Computed values

Within HSE06 hybrid DFT, SrZnGa in Imm2 is found to have a computed energy band gap of 0.00 eV.
Within optB86b-vdW, monoclinic Pt4 Y5 in #12 is found to have a computed energy band gap of 0.00 eV.
hexagonal Mg4 Zn3(10-11) in #176 (t_film = 7.7 Å) was studied in HSE06 hybrid DFT, where its computed energy band gap equals 0.00 eV.
Within HSE06 hybrid DFT, the (100) surface of BaZrWN4 in P21/m (10.9 Å film) is found to have a computed energy band gap of 2.40 eV.
Within r2SCAN+D3(BJ), rhombohedral Cd3 Mg2 S3 Te2(11-20) in #160 (t_film = 6.4 Å) is found to have a computed energy band gap of 2.23 eV.
orthorhombic Ba1 Pb4 Te5 in #71 was studied in GLLB-SC, where its computed energy band gap equals 2.16 eV.
Within HSE06 hybrid DFT, tetragonal Ge2 Hf1 Ni2(100) in #129 (t_film = 3.8 Å) is found to have a computed energy band gap of 0.00 eV.
A sheet of monoclinic Bi1 Ga1 Sb2 Te6 in #8 (layer number N = 1) was studied in HSE06+D3, where its computed energy band gap equals 0.86 eV.
Within HSE06 hybrid DFT, the (001) surface of ScCu2Si in Cmcm (6.3 Å film) is found to have a computed energy band gap of 0.00 eV.
tetragonal Ga3 Pd1 Sc4(110) in #123 (t_film = 9.4 Å) was studied in r2SCAN meta-GGA, where its computed energy band gap equals 0.00 eV.
Within HSE06+D3(BJ), orthorhombic Mo1 S8 W2 Zr1 in #25 is found to have a computed energy band gap of 0.00 eV.
trigonal F6 Li2 Pb1(11-20) in #162 (t_film = 5.0 Å) was studied in HSE06 hybrid DFT, where its computed energy band gap equals 4.73 eV.
Within HSE06 hybrid DFT, monoclinic Ag3 Nb1 Pd1 Pt1 in #6 is found to have a computed energy band gap of 0.00 eV.
Within MS-B86bl, the (001) surface of VGa2Al8 in P-1 (20.8 Å film) is found to have a computed energy band gap of 0.00 eV.
hexagonal Ge1 Si2 Ta3 Ti3 in #189 was studied in LDA+SOC, where its computed energy band gap equals 0.00 eV.
4H-SiC(10-10) (10.7 Å layer with hydrogen surface passivation) was studied in HSE06 hybrid DFT, where its computed energy band gap equals 3.62 eV. Experimentally, bulk SiC (4H, P63mc) has a band gap of 3.26 eV (indirect).
A (10-10) film of In2 Mg1 Sc3 (approximately 9 Å thick, {211} in cubic notation, with gallium replacing the outermost indium) was studied in HSEsol, where its computed energy band gap equals 0.00 eV.
monoclinic C1 Mn2 Sc1 Si2 Y1(010) in #8 (t_film = 3.7 Å) was studied in HSE06 hybrid DFT, where its computed energy band gap equals 0.00 eV.
tetragonal Cr1 Cu8(001) in #139 (t_film = 7.3 Å) was studied in HSEsol, where its computed energy band gap equals 0.00 eV.
Within HSE06 hybrid DFT, monoclinic La1 O4 Sb1(001) in #15 (t_film = 4.1 Å) is found to have a computed energy band gap of 3.75 eV.
hexagonal As1 Fe3 in #194 was studied in DFT-LDA, where its computed energy band gap equals 0.00 eV.
tetragonal Au2 In1 Lu2(100) in #127 (t_film = 11.6 Å) was studied in r2SCAN+SOC, where its computed energy band gap equals 0.00 eV.
Within r2SCAN meta-GGA, monoclinic Ge4 Nb1 W1(110) in #12 (t_film = 12.4 Å) is found to have a computed energy band gap of 0.00 eV.
Within GW (G0W0 from r2SCAN), trigonal Ag1 Sc1 Te2 in #164 is found to have a computed energy band gap of 1.05 eV.
Within r2SCAN meta-GGA, tetragonal As1 Sc4 Se4(001) in #87 (t_film = 10.8 Å) is found to have a computed energy band gap of 0.00 eV.
monoclinic Co3 Cu5 in #10 was studied in PBEsol+DMFT, where its computed energy band gap equals 0.00 eV.
Within HISS+SOC, orthorhombic Al2 As1 In1 Sb2(010) in #44 (t_film = 12.9 Å) is found to have a computed energy band gap of 1.39 eV.
trigonal Au1 Pt2 Te3(0001) in #164 (t_film = 10.2 Å) was studied in HSE06 hybrid DFT, where its computed energy band gap equals 0.00 eV.
Within DFT (PBEsol), orthorhombic Te(010) in #19 (t_film = 4.2 Å) is found to have a computed energy band gap of 0.45 eV. Experiment gives bulk Te (P3121) a band gap of 0.32 eV (298 K).
face-centered cubic Pd(311) (t_film = 8.2 Å) was studied in HSE06 hybrid DFT, where its computed energy band gap equals 0.00 eV. As measured, bulk Pd (Fm-3m) has a band gap of 0 eV (a metal, no gap).
Within r2SCAN meta-GGA, monoclinic Cd1 Hg4 S6 Te4 Zn5 in #8 is found to have a computed energy band gap of 0.00 eV.
Within HSE06 hybrid DFT, the (10-10) surface of Al2O3 in P63/mmc (5.2 Å film) is found to have a computed energy band gap of 4.80 eV. In the lab, bulk Al2O3 (hR10, R-3c) shows a band gap of 8.7 eV (ceramic, >99% purity).